Computed values

Crystal, Space group, Case, Functional, Remark, Result
hexagonal lanthanum oxide, "P-3m1, trigonal", "Si incorporated on the La sublattice neighboring a vacant O site (Si(La)–Va(O)), charge +2, spin 1/2, on the O site with 6 La at a mean 2.73 Å, about Cs symmetry, nucleus: La with 7 O at 2.35 to 2.85 Å, 3.81 Å from the atom with the most spin, mean of 2 alike", DD-PBE0 on HSE06 geometries, -, net spin on the atom (in its Voronoi cell) 0.001 electrons
wurtzite gallium nitride, "P63mc, hexagonal", "Mg incorporated on the Ga sublattice neighboring Zn incorporated on the Ga sublattice (Mg(Ga)–Zn(Ga)), charge 0, spin 1, about Cs symmetry, nucleus: Ga with 4 N at 1.92 to 1.95 Å, 1.92 Å from the atom with the most spin, mean of 2 alike", PBEsol on HSE06 geometries, probably depends on the cell's size; not a gapped ground state in this method, quadrupole coupling eQVzz/h of ⁶⁹Ga 5.30 MHz; net spin on the atom (in its Voronoi cell) 0.000 electrons
Al7BN8, "Cm, monoclinic", "Fe incorporated on the Al sublattice (Fe(Al)), an ordered alloy, on the 4b site with 4 N neighbours at a mean 1.90 Å", DFT-HSE06, this method missed its lab check on levels, zero phonon line (hole capture at charge -1) 2.92 eV; relaxation energy (hole capture at charge -1) 0.69 eV; mean phonon energy (hole capture at charge -1) 89 meV; lower bound on the Huang Rhys factor (hole capture at charge -1) 7.7; classical barrier to nonradiative capture (hole capture at charge -1) 1.81 eV; emission peak if radiative (hole capture at charge -1) 2.23 eV
amorphous indium-zinc oxide (5:1 In:Zn), -, "O atom (bonded to 3 In; 2.87 Å from the defect) at an O vacancy (charge 0; the missing O was bonded to 3 In; nearest metals In at 1.8 Å, In at 1.9 Å, In at 2.2 Å, Zn at 3.4 Å and Zn at 3.5 Å)", LAK on r²SCAN geometries, "such values missed their lab check; a learned potential made the glass; it may ionize in a larger cell; includes a lasting rearrangement of the glass; the sign means little, as η is near 1", quadrupole coupling C_Q of ¹⁷O 2.65 MHz
the reaction WOCl4* + Si* → WOCl3* + SiCl* on Si-terminated tetragonal WSi2(112) precovered with 12.1 O per nm², -, 1.24 nm² cell, r²SCAN+rVV10//rev-vdW-DF2, "the same calculation in rev-vdW-DF2 missed its lab check on clean surfaces' barriers; the surface itself rearranges; it may split as it lands; the layer rearranges into a higher form than its reference, and a lower one may exist; the barrier may be far too high, as the path may not begin at the reactant's lowest pose; may include a further rebuilding of the surface; a lower path may have been missed", activation barrier from the separately adsorbed reactants 5.37 eV
F at an interstitial site in a-InGaZnO4, -, "at a site where it rests at charge -1 as a fluoride ion, with F bonded to Zn at 1.98 Å, Zn at 2.10 Å, Zn at 2.28 Å, Fermi level at the conduction band minimum, against ½F2", DFT-HSE06, a learned potential made the glass; not checked against measurements; one site in one model, formation energy (charge -1) -3.43 eV
AlN (10-10) face with all top aluminum sites singly occupied by NH2 and all top nitrogen sites singly occupied by hydrogen, -, "N atom (in C3H10AlN2O; bonded to 2 H and N; accepting 2 H bonds from N) of the adsorbed product of the step N-AlMe(OiPr)* + N2H4 → N-Al(OiPr)(NHNH2)* + CH4 (earlier: AlMe2(OiPr) monomer binds at N-H and loses Me as CH4), coverage 1.08 per nm²", r²SCAN+rVV10, the product may have lower forms, bond length N-H 1.02 Å; bond length N-N 1.44 Å; shortest hydrogen-bond length from H to its acceptor (accepted from N) 2.11 Å; height above the adsorbate-free surface's top heavy atom 2.1 Å
Cu, Fm-3m, "ordered alloy with Pd on 1 of 16 Cu sites, neutral Cu15Pd cell of symmetry Im-3m, in tension along [110], other stresses relaxed", DFT-PBEsol, -, true tensile stress (at 10% tensile strain) 4.90 GPa
ruthenium, "P63/mmc, hexagonal", "(0001) cleavage through a layer of substitutional V on Ru sites, 3.95 V per nm² or 1 per 4 primitive cells of the plane, neutral cell, cut between atomic planes 2.13 Å apart", PBEsol on rescaled r²SCAN geometries, not checked against measurements; may be of another magnetic state, relaxed work of separation (both faces together) 6.15 J/m²
gaseous CrOF2, -, name: difluorooxochromium, binary-encounter-Bethe (BEB) theory on G0W0 levels//ωB97X-D3(BJ), not checked against measurements, "electron-impact ionization rate coefficient (Maxwellian electrons, kT = 2 eV) 3.4e-17 m³/s; electron-impact ionization rate coefficient (Maxwellian electrons, kT = 3 eV) 4.7e-16 m³/s; electron-impact ionization rate coefficient (Maxwellian electrons, kT = 5 eV) 4.7e-15 m³/s; electron-impact ionization rate coefficient (Maxwellian electrons, kT = 10 eV) 3.3e-14 m³/s"
m-hafnium oxide, -, "Ba incorporated on the Hf sublattice neighboring interstitial F (Ba(Hf)–F(i)), charge 0, spin 1/2, about C1 symmetry, nucleus: O with 3 Hf at 2.05 to 2.16 Å and 1 O at 2.33 Å, 2.33 Å from the atom with the most spin", DFT-HSE06, "a lower, rearranged state exists", principal ¹⁷O hyperfine value (smallest in size) -3.14 MHz; principal ¹⁷O hyperfine value (middle in size) -3.88 MHz; principal ¹⁷O hyperfine value (largest in size) -96.5 MHz; core-polarization part of the isotropic ¹⁷O hyperfine coupling 26.4 MHz
Al(dmap)Cl adsorbed on Al-terminated Ni2Al3(10-11), -, dmap: 1-dimethylamino-2-propoxide, rev-vdW-DF2, this method missed its lab check, "formation energy (against Al(s), CH4(g), H2O(g), NH3(g), HCl(g) and H2(g)) 0.09 eV"
gas-phase abstraction Pt(MeCp)(CH3)3 + F → Pt(MeCp)(CH2)(CH3)2 + HF, -, -, ωB97X-D3(BJ), -, reaction entropy at 298 K and 1 bar 20.0 J/(mol K); zero-point contribution to the reaction enthalpy -12.3 kJ/mol
alpha-alumina, -, "Ga incorporated on the Al sublattice neighboring a vacant O site (Ga(Al)–Va(O)), net spin 0 μB at charge +2 and 1 μB at charge +1, in a metastable form at charge +2", DFT-r2SCAN, "one charge is never the lowest (negative U); such barriers missed their lab check, and real ones can be far lower", classical capture barrier from the configuration-coordinate curves (electron capture at charge +2) 2.21 eV; Marcus capture barrier (electron capture at charge +2) 1.78 eV; classical capture barrier from the configuration-coordinate curves (hole capture at charge +1) 0.12 eV; Marcus capture barrier (hole capture at charge +1) 0.10 eV
dissociation of adsorbed CH3OH into adsorbed CH2OH and H on Ir(111) at an EtCp precoverage of 1.9 nm⁻², -, 1.61 nm² cell, harmonic transition-state theory on rev-vdW-DF2, this method missed its lab check on clean surfaces' barriers, "log10 of the forward rate constant in s⁻¹ (200 °C) 5.3; log10 of the forward rate constant in s⁻¹ (300 °C) 6.5; log10 of the forward rate constant in s⁻¹ (400 °C) 7.3; log10 of the backward rate constant in s⁻¹ (300 °C, per site at unit coverages) 7.2"
"bare WC(0001), ending in W", -, "ordered monolayer of the thiol C10H5F17S (R-SH → RS* + ½ H2, R = 1H,1H,2H,2H-perfluorodecyl), 3.42 molecules per nm², 1 per cell", rev-vdW-DF2, this kind of calculation missed its lab check; such tilts were far too large, tilt of the tails from the surface normal 31 degrees
NbSi2, P6222, "Ge migration by the vacancy mechanism, on Si's site, paired with a vacancy of Si", DFT-r2SCAN, not checked against measurements; activation energies built on it missed their lab check, migration barrier (within the (001) plane) 0.82 eV; upper bound on the migration barrier (in all three dimensions) 0.93 eV; top of the highest hop in which the guest moves (above the lowest guest-vacancy pair) 0.45 eV
δ-ZnCl2 cut to expose its (100) plane, -, "reaction Zn* + Cl* + Htfac(g) → Zn(tfac)* + HCl(g) (tfac = trifluoroacetylacetonate) at a top Zn atom (originally bonded to 4 Cl), 1.82 nm² cell", rev-vdW-DF2//r²SCAN+rVV10, not checked against measurements, reaction energy of the ligand's uptake 0.52 eV
2H-WSe2, P63/mmc, "Cl on Se's site next to Cl on Se's site, 2H polytype, at the measured lattice, charge -1, C2v but nearly D3h symmetry, atom: the other of the defect's two Cl, with 3 W as neighbours", DFT-r2SCAN, -, "on-site force constant (stiffest axis, with all other atoms held) 6.58 eV/Å²; on-site force constant (middle axis, with all other atoms held) 5.38 eV/Å²; on-site force constant (softest axis, with all other atoms held) 4.67 eV/Å²"
Si-site vacancy close to the interface of a HfO2/SiO2 bilayer on Si(001), -, "1.7 Å into the Si from interface 1, the upper (001) face of Si against SiO2, at a site bonded to 4 Si", DFT-HSE06, one site in one model; the defect moves or rebonds away from this site, "net spin moment (charge state +1) 1 μB; shortest distance across the vacancy, Si-Si (charge state +1) 3.01 Å; largest Hirshfeld spin of one atom, on Si (charge state +1) 0.53 μB"
Si(100)-(2×1) slab with one OH at the same end of every dimer in a row and one H at the opposite end, -, "C atom (in a molecule with no bond to the surface; bonded to H, C and N; C-C 1.37 Å, C-N 1.37 Å) of intact adsorbed imidazole, coverage 0.85 per nm²", r²SCAN on r²SCAN+rVV10 geometries, "the surface is metastable, as it has a lower form", "Bader charge of C (ground state) 0.33 e; Bader charge of C (with the core hole, counting its charge) -0.74 e; adsorbate's gain of Bader electrons with the core hole (which overstates the charge transfer) 0.09"
α-cristobalite SiO2(101) with 4.9 single silanols per nm², -, "C atom (in C3H9O4Si; bonded to 3 H and O; one of 2 alike) of the adsorbed product of the step O-SiMe2(OMe)* + O3 → O-SiMe(OMe)(OOOMe)* (earlier: SiMe2(OMe)2 binds at O-H and loses OMe as MeOH), coverage 0.61 per nm²", PBEsol ΔSCF on r²SCAN+rVV10 geometries, "its lab check passed, but had no case like this; the product may have lower forms", "core-level C 1s binding energy (from the vacuum level of the adsorbate-free surface, calibrated to one measured line) 292.10 eV"
one Ar atom on free-standing graphene with a divacancy whose 4 rim atoms each carry one H, -, at the transition state for passing through, r²SCAN+rVV10, within the noise, imaginary wavenumber along the path with the sheet held still 77 cm-1
the gas-phase protolysis TiI4 + HBr → TiBrI3 + HI, -, -, ωB97M-V//ωB97X-D3(BJ), this method missed its lab check on transition metals' reaction enthalpies, reaction enthalpy at 298 K -13.0 kJ/mol; Gibbs energy of reaction at 100 °C and 1 bar -18.3 kJ/mol; Gibbs energy of reaction at 200 °C and 1 bar -19.8 kJ/mol; Gibbs energy of reaction at 300 °C and 1 bar -21.3 kJ/mol; Gibbs energy of reaction at 400 °C and 1 bar -22.9 kJ/mol